harmonic transition-state theory on optB88-vdW//rev-vdW-DF2 predicts that the bimolecular surface reaction of Zn(C2H5) and IrF6 adsorbates to Zn(C2H5)F and IrF5 adsorbates on the (111) face of iridium (remark: the same calculation in rev-vdW-DF2 missed its lab check on barriers) has a log10 k_b (s⁻¹ per site, unit coverages) at 300 °C of -0.4.
PBE0-D3(BJ) predicts that the gas-phase reaction SnMe3(NEt2) → SnMe3(NHEt) + C2H4 (remark: not checked against measurements) has a H_TS − H_reactants at 298 K, single step of 242.7 kJ/mol and a ΔS^‡ for one step at 298 K, 1 bar of 2 J/(mol K).
DD-r2SCAN predicts that the Nb-vacancy pair (Nb(Hf)–V(O)) in m-hafnium(IV) oxide (O site with 4 Hf ligands, mean bond length 2.20 Å, net spin moment 0 μB when the charge is +1 and 1 μB when it is 0) (remark: the host also self-traps holes; such values missed their lab check) has a classical (Franck-Condon) emission energy for radiative hole capture at charge 0 of 3.39 eV and a vertical hole photoionization energy of the defect in charge state +1 of 5.12 eV.
r2SCAN+rVV10 predicts that the reaction H* + H* → H2(g) (recombinative desorption) at the two atoms of one dimer (Si-H and Si-H) on otherwise clean Si0.75Ge0.25(001)-2×1, strained to the lattice of Si (−1.0%) (2.36 nm² cell) (remark: one random arrangement of the alloy) has a TS distance between the two H atoms that become bonded of 0.99 Å, a TS bond length of the shorter of the two Si–H bonds that are cleaved of 1.66 Å, a R(Si-H) in the transition-state geometry, longer of the two bonds broken of 2.04 Å and a minimum possible magnitude of the imaginary frequency at the saddle point of 917 cm-1.
B2GP-PLYP-D3(BJ)//ωB97X-D3(BJ) predicts that the gas-phase dissociation SbMe3 → SbMe2 + CH3 (remark: not checked against measurements) has a 0 K bond dissociation energy of 2.44 eV.
PBEsol gives wurtzite ZnO alloyed with Ca at 25% of the cation sites ((0001) film, 0% epitaxial strain, one Zn36Ca12O48 SQS supercell) (remark: the same calculation in r2SCAN+rVV10 missed its lab check) a basal-plane high-frequency permittivity ε_∞,11, 3 ∥ c of 4.38 and a high-frequency dielectric constant parallel to the c axis of 4.43.
r2SCAN-D4/SMD//B3LYP-D4 with no outer waters predicts that the aqueous conversion of [Ti(SO4)(H2O)5]²⁺ (pentagonal bipyramidal, singlet, ligand bound by 2 sulfuryl O) to [Ti(HSO4)(OH)(H2O)4]²⁺ (octahedral, singlet, ligand bound by 1 sulfuryl O, protonated at sulfuryl O) (balanced by liquid water; ligand, in any protonation state: sulfate) (remark: not checked against measurements) has a standard Gibbs energy change at 25 °C of 1.8 kJ/mol.
ωB97M-V/SMD//B3LYP-D4 with 12 explicit outer waters gives SO3²⁻ binding to [In(H2O)6]³⁺ in water to give [In(SO3)(H2O)5]⁺ with release of H2O (ligand, in any protonation state: sulfite) (remark: this method missed its lab check; the method's mean absolute error on like measurements is 1.8 log units) a log10 of the association constant at 25 °C of 8.7 and a standard reaction Gibbs energy at 25 °C of -49.8 kJ/mol.
r²SCAN gives an O atom (bonded to 3 In and 1 Ga; 2.54 Å from the defect) at an O vacancy holding one H (charge -1; as H on metal; the missing O was bonded to 3 In and 1 Ga; nearest metals Ga at 1.6 Å, In at 2.3 Å, In at 2.6 Å, In at 3.0 Å and In at 3.6 Å) in amorphous In-Ga-O with In:Ga = 3:1 (remark: such values missed their lab check; a learned potential made the glass; it may ionize in a larger cell; metals trap two of the electrons, and in HSE06 such forms are almost never as stable as charge +1) a ¹⁷O quadrupole coupling C_Q (eQV_zz/h) of -2.46 MHz and a quadrupolar asymmetry of 0.31.
RPBE on rescaled r2SCAN geometries predicts that Cl bound to the Ti vacancy in cubic TiN (titanium(III) nitride) (space group Fm-3m) (Cl with 6 N and 4 Ti neighbors, incl. vacancy formation, μ_Cl from HCl with H2 released, μ_Ti from pure Ti) (remark: not checked against measurements) has a solution energy without ZPE correction of 9.70 eV and a solution energy with zero-point vibrational energy (ZPVE) evaluated at the r2SCAN level of 9.72 eV.
r2SCAN+rVV10 predicts that a shorted capacitor of tetragonal (P4mm) BaTiO3 (001) between Co-ended CoAl(001) electrodes (17 cation planes thick, ending in BaO, CsCl-type CoAl strained to fit the film, abrupt single-domain model, at the interface that the polarization points away from) (remark: not checked against measurements) has an areal density of O(film)–Co(electrode) contacts of 6.4 per nm², a minimum distance between O in the film and Co in the electrode of 1.93 Å, a mean interfacial bond length between film O and electrode Co of 1.93 Å, an areal density of Ba(film)–Co(electrode) contacts of 31.8 per nm², a minimum distance between Ba in the film and Co in the electrode of 2.45 Å and a mean interfacial bond length between film Ba and electrode Co of 3.33 Å.
ωB97M-V//ωB97X-D3(BJ) predicts that the gas-phase dissociative electron attachment e⁻ + LaMe → La + CH3⁻ (remark: not checked against measurements; an atom's spin-orbit lowering may be too small) has a thermodynamic energy threshold E_thr at 0 K of 2.62 eV.
B2GP-PLYP-D3(BJ)//ωB97X-D3(BJ) predicts that GeBr3 → GeBr2 + Br (gas phase) (remark: not checked against measurements) has a 0 K bond dissociation energy of 1.50 eV.
LAK on r2SCAN geometries predicts that an O atom (bonded to 1 In, 1 Ga and 1 Zn; 3.37 Å from the defect) at interstitial H (charge +1; as a hydroxyl; nearest metals Ga at 2.4 Å, In at 2.6 Å, Zn at 2.8 Å, Ga at 3.2 Å and Zn at 3.3 Å) in low-density non-crystalline InGaZnO4 (mass density 4.75 g/cm³) (remark: such values missed their lab check; a learned potential made the glass) has a ¹⁷O quadrupole coupling C_Q (eQV_zz/h) of 3.44 MHz.
PBEsol on r2SCAN geometries predicts that aluminum in place of an tungsten atom in amorphous W2C (site-averaged) (remark: not checked against measurements; a learned potential made the glass) has a substitution energy relative to bulk Al and bulk W of 0.04 eV.
r²SCAN gives an O atom (bonded to 3 In and 1 Zn; 2.80 Å from the defect) at an O vacancy (charge +2; the missing O was bonded to 2 In and 1 Zn; nearest metals In at 2.0 Å, In at 2.1 Å, Zn at 2.8 Å, Zn at 3.3 Å and Zn at 3.5 Å) in amorphous In-Zn oxide (In:Zn = 1:1) (remark: such values missed their lab check; a learned potential made the glass) a ¹⁷O quadrupole coupling C_Q (eQV_zz/h) of 4.02 MHz and a quadrupolar asymmetry of 0.73.